{"formula": "cleavage of MoCl5* into MoCl4* + Cl* on a Mo3Si(110) slab terminated by Si and pre-covered by 5.9 CH3 per nm²", "case": "1.35 nm² cell", "xc": "rev-vdW-DF2", "remark": "the layer rearranges into a higher form than its reference, and a lower one may exist", "r(Mo···Cl) of the scissile bond in the transition structure [Å]": 3.53, "transition-state imaginary-mode wavenumber with immobile slab atoms, sign dropped [1/cm]": 39, "net Bader charge of the adsorbate at the transition state [e]": -1.35, "ZPE correction to E_a,fwd [eV]": -0.02}